First-principles data

HSE06 gives an O atom (bonded to 2 Ga at 1.85 to 1.86 Å and 1 Zn at 2.14 Å; 3.2 Å from the defect's centre; 3.5 Å into the amorphous InGaZnO4 from the interface) at an O vacancy with added S (charge 0; 0.7 Å into the amorphous InGaZnO4 from the interface) in a stack of a-SiO2 on a-InGaZnO4 (remark: one small model of the interface) a ground-state intrinsic atomic orbital charge q_IAO of O of -0.92 e.
HSE06 gives an O atom (bonded to 3 Al at 1.85 to 1.94 Å; 5.0 Å from the defect's centre; 0.6 Å into the amorphous Al2O3 from the interface) at an O vacancy (charge +2; 1.0 Å into the amorphous InGaZn4O7 from the interface) in a stack of a-Al2O3 on a-InGaZn4O7 (remark: one small model of the interface; includes a wider rearrangement of the stack) a ground-state intrinsic atomic orbital charge q_IAO of O of -0.92 e.
HSE06 gives an O atom (bonded to 1 S at 1.51 Å and 2 Hf at 2.27 to 2.35 Å; bonded to the added S; 1.5 Å into the amorphous HfO2 from the interface) at an O vacancy with added S (charge +6; 2.2 Å into the amorphous HfO2 from the interface) in a stack of a-HfO2 on a-In2O3 (remark: one small model of the interface; includes a wider rearrangement of the stack) a ground-state intrinsic atomic orbital charge q_IAO of O of -0.79 e.
HSE06 gives an added O atom (bonded to 2 Si at 1.61 Å with an angle of 166°; 6.5 Å into the Si from the Si/SiO2 interface at the channel's upper face) at interstitial O (charge 0; 6.5 Å into the Si from the Si/SiO2 interface at the channel's upper face) in a stack of HfO2/SiO2 on Si(001) (remark: one small model of the interface) a ground-state intrinsic atomic orbital charge q_IAO of O of -0.92 e.
HSE06 gives an added O atom (bonded to 2 Si at 1.61 to 1.62 Å with an angle of 160°; 7.9 Å into the Si from the interface) at interstitial O (charge 0; 7.9 Å into the Si from the interface) in a stack of Si(110) with an overlayer of SiO2 (remark: one small model of the interface) a ground-state intrinsic atomic orbital charge q_IAO of O of -0.92 e.
HSE06 gives an O atom (bonded to 3 Al at 1.73 to 1.94 Å; 2.1 Å from the defect's centre; 2.4 Å into the amorphous Al2O3 from the interface) at an O vacancy (charge +2; 1.9 Å into the amorphous Al2O3 from the interface) in a stack of amorphous Al2O3 on bixbyite In2O3(001) (remark: one small model of the interface; includes a wider rearrangement of the stack) a ground-state intrinsic atomic orbital charge q_IAO of O of -0.90 e.
HSE06 gives an O atom (bonded to 2 Si at 1.60 to 1.72 Å with an angle of 149°; 2.4 Å from the defect's centre; 0.2 Å into the Si from the interface) at interstitial H (charge -1; 0.1 Å into the amorphous Si4O5N2 from the interface) in a stack of Si4O5N2 on Si(001) (remark: one small model of the interface) a ground-state intrinsic atomic orbital charge q_IAO of O of -0.92 e.
HSE06 gives an O atom (bonded to 2 Si at 1.58 to 1.61 Å with an angle of 147°; 3.0 Å from the defect's centre; 2.6 Å into the amorphous Si2N2O from the interface) at a Si dangling bond (backed by two N and one O) with added F (charge 0; 3.2 Å into the amorphous Si2N2O from the interface) in a stack of Si(001) with an overlayer of Si2N2O (remark: one small model of the interface) a ground-state intrinsic atomic orbital charge q_IAO of O of -0.89 e.
HSE06 gives an O atom (bonded to 1 H at 0.97 Å and 3 Zr at 2.17 to 2.66 Å; bonded to the added H; 2.0 Å into the amorphous ZrO2 from the interface) at interstitial H (charge +1; 2.4 Å into the amorphous ZrO2 from the interface) in a stack of a-ZrO2 on a-Al2O3 (remark: one small model of the interface) a ground-state intrinsic atomic orbital charge q_IAO of O of -0.80 e.
HSE06 predicts that an O atom (bonded to 2 Ga at 1.82 to 1.97 Å and 1 Al at 1.84 Å; 1.8 Å from the defect's centre; 0.3 Å into the amorphous Al2O3 from the interface) at a Ga dangling bond (backed by two As and one O) (charge +1; 0.9 Å into the GaAs from the interface) in a stack of Al2O3/GaAs(001) stack (Ga-terminated substrate) (remark: one small model of the interface) has a ground-state intrinsic atomic orbital charge q_IAO of O of -0.79 e.
HSE06 predicts that an O atom (bonded to 2 Ga at 1.86 to 1.93 Å and 1 Hf at 2.09 Å; 2.9 Å from the defect's centre; 0.7 Å into the amorphous InGa3Zn2O8 from the interface) at a Ga vacancy with added 2 H (charge -1; 2.9 Å into the amorphous InGa3Zn2O8 from the interface) in a stack of a-HfO2 on a-InGa3Zn2O8 (remark: one small model of the interface; includes a wider rearrangement of the stack) has a ground-state intrinsic atomic orbital charge q_IAO of O of -0.80 e.
HSE06 predicts that an O atom (bonded to 1 Zn at 1.99 Å and 3 In at 2.15 to 2.22 Å; 3.2 Å from the defect's centre; 3.0 Å into the amorphous InGaZnO4 from the interface) at an O vacancy with added N (charge +1; 0.1 Å into the amorphous InGaZnO4 from the interface) in a stack of a-Al2O3 on a-InGaZnO4 (remark: one small model of the interface; includes a wider rearrangement of the stack) has a ground-state intrinsic atomic orbital charge q_IAO of O of -0.94 e.
HSE06 predicts that an O atom (bonded to 2 Si at 1.62 Å with an angle of 170°; 5.0 Å into the amorphous SiO2 from the interface) in a stack of SiO2 on 3C-SiC(001) (remark: one small model of the interface) has a ground-state intrinsic atomic orbital charge q_IAO of O of -0.92 e.
HSE06 gives an O atom (bonded to 2 Si at 1.59 to 1.66 Å with an angle of 144°; 1.6 Å from the defect's centre; 0.2 Å into the Si from the Si/SiO2 interface at the channel's upper face) at a Si dangling bond (backed by two Si and one O) (charge +1; 1.0 Å into the Si from the Si/SiO2 interface at the channel's upper face) in a stack of Al2O3/SiO2/Si(001) (remark: one small model of the interface) a ground-state intrinsic atomic orbital charge q_IAO of O of -0.86 e.
HSE06 predicts that an added O atom (bonded to 3 Ga at 1.89 to 1.90 Å; 1.0 Å into the GaN from the interface at the N face (000-1) of GaN) at an N dangling bond (backed by three Ga) with O in place of the N (charge 0; 1.0 Å into the GaN from the interface at the N face (000-1) of GaN) in a stack of SiO2 on the polar faces of GaN (remark: one small model of the interface) has a ground-state intrinsic atomic orbital charge q_IAO of O of -0.74 e.
HSE06 predicts that an O atom (bonded to 1 H at 0.97 Å, 1 Si at 1.73 Å and 1 Al at 1.93 Å; bonded to the added H; 0.8 Å into the amorphous Al2O3 from the interface at the Si face (0001) of 4H-SiC) at interstitial H (charge +1; 1.2 Å into the amorphous Al2O3 from the interface at the Si face (0001) of 4H-SiC) in a stack of Al2O3 on 4H-SiC(0001) (remark: one small model of the interface) has a ground-state intrinsic atomic orbital charge q_IAO of O of -0.73 e.
HSE06 on HSE06+D3(BJ) geometries gives an O atom (bonded to 3 Hf at 1.98 to 2.24 Å; 2.0 Å from the defect's centre; 1.4 Å into the amorphous HfO2 from the interface) at an O vacancy (charge +2; 1.5 Å into the amorphous HfO2 from the interface) in a stack of amorphous HfO2 on single-layer WSe2 (remark: one small model of the interface; includes a wider rearrangement of the stack) a ground-state intrinsic atomic orbital charge q_IAO of O of -0.78 e.
HSE06 gives an O atom (bonded to 3 Al at 1.79 to 1.99 Å; 2.6 Å from the defect's centre; 1.6 Å into the amorphous Al2O3 from the interface at the N face (000-1) of GaN) at interstitial H (charge -1; 3.2 Å into the amorphous Al2O3 from the interface at the N face (000-1) of GaN) in a stack of Al2O3-covered GaN(0001) (remark: one small model of the interface; the glass has partly ordered; includes a wider rearrangement of the stack) a ground-state intrinsic atomic orbital charge q_IAO of O of -0.90 e.
HSE06 predicts that an O atom (bonded to 2 Hf at 2.03 to 2.04 Å and 1 Zn at 2.07 Å; 2.4 Å from the defect's centre; 1.5 Å into the amorphous HfO2 from the interface) at an O vacancy with added NH (charge 0; 0.1 Å into the amorphous In3GaZn2O8 from the interface) in a stack of a-HfO2 on a-In3GaZn2O8 (remark: one small model of the interface; a lower structure may be missing) has a ground-state intrinsic atomic orbital charge q_IAO of O of -0.90 e.